At the GGA-PBEsol level, iron monoboride (FeB) in #62 (under uniaxial strain of -4.5% in the [100] direction) shows a calculated energy gap of 0.0 eV. Experiment gives unstrained FeB (Pnma) a band gap of 0 eV (a metal, no gap).
According to PBEsol+SOC, B2 TiRu in Pm-3m (at 2 GPa) has a calculated energy gap of 0.0 eV. When TiRu (B2, Pm-3m) at ambient pressure is measured, the band gap is 0 eV (a metal, no gap).
At the GW (G0W0@PBE) level, 3C-silicon carbide in #216 (biaxial ε∥ = -2%, (001) plane) shows a calculated energy gap of 2.0 eV. Measurements on unstrained SiC (3C, F-43m) find a band gap of 2.42 eV (indirect, cryogenic temperature).
According to PBE0@PBE, YAlSe₃ in #74 has a calculated energy gap of 2.1 eV.
At the revTPSS level, cubic Laves phase HfV₂ shows a calculated energy gap of 0.0 eV. Experimentally, HfV2 (Fd-3m) has a band gap of 0 eV (C15 Laves (MgCu2 type), a metal, no gap).
At the mBJ level, cubic strontium hafnate shows a calculated energy gap of 5.3 eV. When it is measured, the band gap is 6.1 eV (cubic perovskite).
At the LDA level, lithium fluoride (LiF) (10 GPa) shows a calculated energy gap of 10.2 eV. In experiments on LiF (Fm-3m) at ambient pressure, the band gap is 13.6 eV (direct).
At the PBE+U level, YMn₂O₄ in #88 (remark: not the ground state) shows a calculated energy gap of 0.0 eV.